Computed values

1. PtZnLa2O6 (R-3): r2SCAN+rVV10 hole effective mass mh* harmonically averaged over directions 1.904 m0
2. AgNa3I3Br (Pm-3m): DFT-PBEsol (remark: doubtful) hole effective mass mh* harmonically averaged over directions 0.428 m0
3. Zn3Te2O (Cmc2_1): DFT (r2SCAN) hole effective mass mh* harmonically averaged over directions 0.556 m0, maximum zone-centre vibrational frequency of the computational cell 439.4 1/cm, mixing energy relative to ZnO and ZnTe in the P63mc structure 123.3 meV per atom
4. AgLuFr2I3Br3 (Fmm2): r2SCAN+SOC (remark: doubtful) hole effective mass mh* harmonically averaged over directions 0.628 m0
5. Cs3KAu2P2 (Pm): optB88-vdW hole effective mass mh* harmonically averaged over directions 1.369 m0
6. AuNCO (Cmcm): r2SCAN+D3(BJ) (remark: doubtful) hole effective mass mh* harmonically averaged over directions 0.490 m0
7. ZnCd2BeTe4 (I-4): DFT (r2SCAN) hole effective mass mh* harmonically averaged over directions 0.257 m0
8. AlInB2PAs3 (Cm): TASK hole effective mass mh* harmonically averaged over directions 0.251 m0
9. Cs3AuC4N4 (R3c): hybrid DFT (HSE06) (remark: doubtful) hole effective mass mh* harmonically averaged over directions 9.183 m0
10. MgRb4P2 (R-3m): DFT (r2SCAN) hole effective mass mh* harmonically averaged over directions 2.450 m0
11. Sr2SnO3F2 (P4/nmm): DFT-PBEsol hole effective mass mh* harmonically averaged over directions 1.409 m0, Voigt–Reuss–Hill shear modulus 27.55 GPa, VRH-averaged elastic modulus E 74.78 GPa, stiffness matrix element C11 147.5 GPa, stiffness matrix element C12 69.48 GPa
12. VLiNaKTe4 (I-4): r2SCAN+D3(BJ) hole effective mass mh* harmonically averaged over directions 0.773 m0
13. ordered LiMg0.5Zn0.5As (P-4m2): LDA+SOC hole effective mass mh* harmonically averaged over directions 0.197 m0
14. RbCsS (P4_2/mmc): DFT-PBEsol hole effective mass mh* harmonically averaged over directions 1.885 m0, Voigt–Reuss–Hill shear modulus 6.46 GPa, VRH-averaged elastic modulus E 17.14 GPa, stiffness matrix element C11 25.14 GPa, stiffness matrix element C12 14.14 GPa
15. Ag2TlBiCl6 (R3): DFT (LDA) (remark: doubtful) hole effective mass mh* harmonically averaged over directions 1.166 m0
16. NbHfAlO6 (P-31c): DFT (r2SCAN) hole effective mass mh* harmonically averaged over directions 0.988 m0
17. ordered Fr3TeSe0.5S0.5 (P3): r2SCAN+rVV10 hole effective mass mh* harmonically averaged over directions 1.186 m0, mixing energy relative to Fr3TeSe and Fr3TeS in the P-6 structure 3.407 meV per atom
18. In4TlIBr4 (Imm2): DFT (r2SCAN) (remark: doubtful) hole effective mass mh* harmonically averaged over directions 0.326 m0
19. Ca3SSe2 (P-3m1): DFT (LDA) hole effective mass mh* harmonically averaged over directions 0.426 m0
20. Tl2GeSeTe (P2_1/m): vdW-DF-cx hole effective mass mh* harmonically averaged over directions 0.517 m0
21. Sn2BaO3 (C2/c): DFT-PBEsol hole effective mass mh* harmonically averaged over directions 0.726 m0, Voigt–Reuss–Hill shear modulus 18.22 GPa, VRH-averaged elastic modulus E 47.98 GPa, VRH Poisson's ratio 0.317, polycrystalline longitudinal sound velocity 3.431 km/s
22. Sr5MgO6 (C2/m): r2SCAN+D3(BJ)-ATM (remark: doubtful) hole effective mass mh* harmonically averaged over directions 0.923 m0
23. InKCl3 (R3): r2SCAN+D3(BJ)-ATM hole effective mass mh* harmonically averaged over directions 1.444 m0
24. PdKCsCl4 (Pmmm): DFT (r2SCAN) (remark: doubtful) hole effective mass mh* harmonically averaged over directions 4.281 m0